V_O + 2 Cl near the a-Al2O3/a-InGaZnO4 interface, a-InGaZnO4 side of interface 1, d = 0.2 Å | HSE06 (remark: one site in one model; a metastable level; this method missed its lab check) | (+1/0) charge transition level above the VBM of amorphous InGaZnO4: 1.06 eV
an O vacancy with added N near the interface of amorphous SiO2 on amorphous InGaZnO4, 0.7 Å into the amorphous InGaZnO4 from interface 2 | HSE06 (remark: one site in one model; this method missed its lab check) | (+2/+1) charge transition level above the VBM of amorphous InGaZnO4: 1.46 eV